DFT results

Y2Co15Al2 (R-3m), transition: Curie; PBE force theorem; Curie-Weiss temperature by the force theorem 1137 K; magnon bandwidth by the force theorem 675 meV; spin-wave stiffness by the force theorem 615 meV Å²
Sc2HfFe6 (Imma), transition: Curie; PBE force theorem; Curie-Weiss temperature by the force theorem 1272 K; magnon bandwidth by the force theorem 548 meV; spin-wave stiffness by the force theorem 624 meV Å²
HfMnP (Pnma), transition: Curie; PBE force theorem; Curie-Weiss temperature by the force theorem 860 K; magnon bandwidth by the force theorem 318 meV; spin-wave stiffness by the force theorem 579 meV Å²
LaMn7O12 (Im-3), transition: Curie; PBE force theorem; Curie-Weiss temperature by the force theorem -233 K
B2 FeCo (Pm-3m), transition: Curie; PBE force theorem; Curie-Weiss temperature by the force theorem 1948 K; magnon bandwidth by the force theorem 1023 meV; spin-wave stiffness by the force theorem 512 meV Å²
CrVBr4 (C2/c), transition: Néel; PBE force theorem; Curie-Weiss temperature by the force theorem -108 K; magnon bandwidth by the force theorem 36 meV; magnon speed by the force theorem 9.0 km/s
MnAlSi (P4/nmm), transition: Curie; PBE force theorem; Curie-Weiss temperature by the force theorem 708 K; magnon bandwidth by the force theorem 401 meV; spin-wave stiffness by the force theorem 265 meV Å²
LiNi7 (Fm-3m), transition: Curie; PBE force theorem; Curie-Weiss temperature by the force theorem 358 K; magnon bandwidth by the force theorem 451 meV; spin-wave stiffness by the force theorem 671 meV Å²